Simulation summary

formula, case, theory, remark, log10 of the prefactor of the reaction from the adsorbed state in s⁻¹ at 250 °C, log10(k/s⁻¹) from the adsorbed state at 250 °C
pristine Ru(0001), "reaction C5H7O2* + H2 → Hacac + H* at a full inhibitor layer of acetylacetone (enol) (bound by Hacac → C5H7O2* + ½ H2; 2.5 per nm²), 1.57 nm² slab cell, gas phase at 10 Pa", transition-state theory on r²SCAN+rVV10, this method missed its lab check on layers' densities and losses; the adsorbed molecule has a nearly broken bond; with estimated vibrations, 12.4, 9.4
"NH₂/NH-terminated amorphous Si₃N₄ (4.3 NH₂/nm², 4.3 NH/nm²)", "reaction [C5HF6O2]* + HfCp(NMe2)3 → NMe2* + [C5HF6O2]Hf(C5H5)(NMe2)2 (HfCp(NMe2)3 = (cyclopentadienyl)tris(dimethylamido)hafnium) at a full inhibitor layer of hexafluoroacetylacetone (enol) (bound by Hhfac + NH2* → C5HO2F6* + NH3; 1.7 per nm²), 1.16 nm² slab cell, gas phase at 10 Pa", transition-state theory on r²SCAN+rVV10, not checked against measurements; a higher saddle may lie on the way; its edge-sharing tetrahedra may be unusually reactive; one patch of a glass that a learned potential made; the slab has a lower form; with estimated vibrations, 11.0, -17.9
bare TiN(100), "reaction Mo(PhEt)2 → C16H19Mo* + H* (by C-H scission, on the surface's metal atoms; Mo(PhEt)2 = bis(ethylbenzene)molybdenum) at a full inhibitor layer of butanal (bound by butanal → C4H7O* + ½ H2; 5.6 per nm²), less one molecule per cell,, 1.78 nm² cell, gas at 10 Pa", transition-state theory on r²SCAN+rVV10, "not checked against measurements; from a constrained structure, not a true saddle; with estimated vibrations", 12.8, -9.6
amorphous Al2O3 with 7.2 OH per nm², "reaction O-[C3H9Si]* + HfCl4 → O-HfCl3* + [C3H9Si]Cl at a full inhibitor layer of (dimethylamino)trimethylsilane (bound by SiMe3(NMe2) + H* → SiC3H9* + C2H7N; 2.7 per nm²), 1.11 nm² cell, gas at 10 Pa", transition-state theory on r²SCAN+rVV10, not checked against measurements; one patch of a glass that a learned potential made; the slab has a lower form; with estimated vibrations, 13.1, 0.8
pristine Mo(110), "reaction [O]* + Mo(NMe2)4 → NMe2* + [O]Mo(NMe2)3 (Mo(NMe2)4 = tetrakis(dimethylamido)molybdenum) at a full inhibitor layer of acetic acid (bound by AcOH → C2H3O* + O* + ½ H2; 3.9 per nm²), 1.54 nm² slab cell, gas phase at 10 Pa", transition-state theory on r²SCAN+rVV10, "not checked against measurements; from a constrained structure, not a true saddle; the adsorbed precursor is ionized, so this holds only at about one per cell; the true top may be higher; with estimated vibrations", 9.4, -6.8
bare W(110), "reaction Hf(MeCp)2Me(OMe) → Hf(MeCp)2(OMe)* + Me* (Hf(MeCp)2Me(OMe) = methoxo(methyl)bis(methylcyclopentadienyl)hafnium) at a full inhibitor layer of ethanol (bound by EtOH → C2H5O* + ½ H2; 6.7 per nm²), less one molecule per cell,, 1.48 nm² cell, gas at 10 Pa", transition-state theory on r²SCAN+rVV10, not checked against measurements; an unconfirmed saddle; the reference layer relaxed to a lower form; with estimated vibrations, 9.7, -9.9
amorphous SiO2 with 4.1 OH per nm², "reaction O-H* + HfCl4 → O-HfCl3* + HCl at a full inhibitor layer of butylphosphonic acid (bound by BuPO3H2 + OH* → PC4H10O3* + H2O; 3.4 per nm²), less one molecule per cell,, 1.45 nm² cell, gas at 10 Pa", transition-state theory on r²SCAN+rVV10, not checked against measurements; one patch of a glass that a learned potential made; the slab has a lower form; with estimated vibrations, 13.1, 0.7
"amorphous HfO2 with 6.7 OH per nm², carrying the product of O-H* + MoO2Cl2 → O-MoO2Cl* + HCl", "reaction MoO2Cl* + H2 → MoHOCl(OH)*, 1.19 nm² cell, gas at 10 Pa", transition-state theory on r²SCAN+rVV10, not checked against measurements; a lower path may exist; one patch of a glass that a learned potential made; with estimated vibrations, 10.2, -2.8